Within DFT-PBEsol, Ag5In (P-6m2) is found to have a density of states within about 0.2 eV of the Fermi level of 0.274 states/eV per atom, a Drude plasma energy (mean over directions) of 7.632 eV, a Drude plasma energy (in the basal plane) of 7.586 eV, a Drude plasma energy (along c) of 7.724 eV, a resistivity times mean free path, ρλ (mean over directions) of 10.71 10⁻¹⁶ Ω m² and a resistivity times mean free path, ρλ (in the basal plane) of 10.28 10⁻¹⁶ Ω m².
Within HSE03, LaPtAs (I4$_{1}$md) ((110) biaxial strain, ε$_{∥}$ = +3%, ε$_{⊥}$ = 0) is found to have a density of states within about 0.2 eV of the Fermi level of 0.374 states/eV per atom, an energy relative to the unstrained cell of 31.04 meV/atom and a mean in-plane stress, positive in tension of 6.767 GPa.
Within DFT-r2SCAN, LaZr$_{2}$Ir$_{2}$ (I4/mmm) (at p = 1 GPa) is found to have a density of states within about 0.2 eV of the Fermi level of 0.702 states/eV per atom.
TiCo$_{4}$Cu$_{3}$ (I4/mmm) (keeping the TiCo$_{4}$Al$_{3}$ lattice) was studied in optB88-vdW, where its density of states within about 0.2 eV of the Fermi level equals 1.055 states/eV per atom, its spin polarisation near the Fermi level equals -78.64 % and its largest spin moment on one atom equals 0.844 μB.
GeSnS2Te2 (P3m1) was studied in PBEsol+SOC, where its density of states within about 0.2 eV of the Fermi level equals 0.412 states/eV per atom.
Pd$_{8}$Te (I4/mmm) (uniaxial strain ε = +2% along [001]) was studied in DFT-r2SCAN, where its density of states within about 0.2 eV of the Fermi level equals 0.959 states/eV per atom, its energy relative to the unstrained cell equals 1.105 meV/atom and its uniaxial stress, positive in tension equals 1.363 GPa.
Within optB88-vdW, Rh$_{2}$PdAl (P4/mmm) (keeping the Rh$_{2}$CuAl lattice) is found to have a density of states within about 0.2 eV of the Fermi level of 0.869 states/eV per atom and a mean Fermi velocity of 3.155 10⁵ m/s.
Ti$_{3}$Co$_{2}$Cu (P4/mmm) was studied in DFT (LDA), where its density of states within about 0.2 eV of the Fermi level equals 1.253 states/eV per atom and its largest spin moment on one atom equals 0.000 μB.
WP2 (C2/m) (-3% uniaxial strain along [100]) was studied in DFT (LDA), where its density of states within about 0.2 eV of the Fermi level equals 0.282 states/eV per atom.
Within DFT-PBEsol, TiMo$_{3}$C$_{2}$N$_{2}$ (I4/mmm) is found to have a density of states within about 0.2 eV of the Fermi level of 0.592 states/eV per atom.
Within DFT-HSE06, BaMg$_{2}$Zn (R3m) is found to have a density of states within about 0.2 eV of the Fermi level of 0.604 states/eV per atom and a mean Fermi velocity of 4.810 10⁵ m/s.
Within SCAN+rVV10, NbCu$_{5}$ (F$\bar{4}$3m) is found to have a density of states within about 0.2 eV of the Fermi level of 0.443 states/eV per atom.